Calculated properties

Compound, Space group, Theory, Result
LiAuGa, P63/mmc, PBEsol, density 9.61 g/cm³; energy above competing phases -39 meV/atom; states at Fermi level 0.27 per eV per atom
CuLaO2, Pa-3, r2SCAN+U, density 6.57 g/cm³; energy above competing phases 151 meV/atom
strontium nickelate, C2/c, rev-vdW-DF2, density 5.55 g/cm³; energy above competing phases 43 meV/atom
Zr6ZnS4, Cmcm, r2SCAN, density 5.97 g/cm³; energy above competing phases 86 meV/atom; cohesive energy 5.64 eV/atom; states at Fermi level 0.53 per eV per atom